First-principles data

ZrO2 (P42/nmc), interstitial Ni | r²SCAN with HSE06 band edges (remark: a further charge may be stable; a lower state may be missing) | most positive stable charge: 4 e | lowest charge state that is stable: 0.00 e